{"compound": "α-cristobalite SiO2(101) surface with 4.9 single silanol groups per nm²", "system": "band of the Si-O stretch of O bonded to Mo and Si (mixed with the Mo-O stretch of O bonded to Mo and Si; one mode per cell) at the reacting site after the step O-MoOCl3* + NH3 → O-MoOCl2(NH2)* + HCl (earlier: MoOCl4 binds at O-H and loses Cl as HCl), 1.6 nm² cell", "method": "rev-vdW-DF2", "remark": "such values missed their lab check in r2SCAN+rVV10; the product may have lower forms", "harmonic wavenumber [cm-1]": 988}